molybdenum impurity at the (202̄1)[12̄10] symmetric tilt boundary in hexagonal close-packed ruthenium, one impurity atom per 0.72 nm²
functional: PBEsol
remark: the same calculation in r2SCAN missed its lab check
segregation energy from a substitutional site in bulk Ru (negative if bound) (most stable site): -0.22 eV